First-principles data

Crystal & Symmetry & Case & Theory & Remark & γ_surf [J/m^2] \\
\hline
monoclinic La6Zn2O12(221) & No. 8 & same facet, different termination & r²SCAN & may be polar & 0.86 \\